Computed values

Formula	Space group	System	Theory	Remark	Result
CaTeSe2	No. 99	fixed BaTeSe2 cell	HSE06	doubtful: the k-mesh, or the interpolation on it, may be too coarse	electronic density of states near the Fermi level (within about 0.2 eV) 0.077 states/eV per atom
AsSb	No. 194	-	vdW-DF3-opt1	-	electronic density of states near the Fermi level (within about 0.2 eV) 0.456 states/eV per atom; mean magnitude of the group velocity on the Fermi surface 9.426 10⁵ m/s
CsCl-type ZnO	-	-	LDA	-	electronic density of states near the Fermi level (within about 0.2 eV) 0.262 states/eV per atom; mean magnitude of the group velocity on the Fermi surface 1.477 10⁵ m/s
NbW	No. 38	-1.6% [001] uniaxial strain	optB88-vdW	-	electronic density of states near the Fermi level (within about 0.2 eV) 0.614 states/eV per atom
Zr4Co	No. 72	-	HLE17	-	electronic density of states near the Fermi level (within about 0.2 eV) 1.424 states/eV per atom
YAuCu4	No. 216	-	PBEsol	doubtful	electronic density of states near the Fermi level (within about 0.2 eV) 0.557 states/eV per atom
IrRhIn4	No. 123	-	LDA	-	electronic density of states near the Fermi level (within about 0.2 eV) 0.532 states/eV per atom
Co2NiIn3	No. 123	-	LDA	-	electronic density of states near the Fermi level (within about 0.2 eV) 0.667 states/eV per atom; spin polarization near EF 3.21 %; highest spin magnetic moment among all atomic sites 0.453 Bohr magnetons